{"formula": "monoclinic Ga3AlP3As", "sg": "Cm, No. 8", "case": "(010) in-plane biaxial strain of +3%, no out-of-plane cell relaxation", "xc": "GLLB-SC", "hole mass (harmonic mean over directions) [m_e]": 0.214}